According to PBEsol, rhombohedral AlAsIn4P4 [R3m] (biaxially strained by -1% in the (11-20) plane) has a V/N of 25 Å³ per atom.

At the GFN1-xTB (tight binding) level, TiSi4C5 [R3m] (+2% uniaxial strain along [1-100]) shows a V/N of 11 Å³ per atom.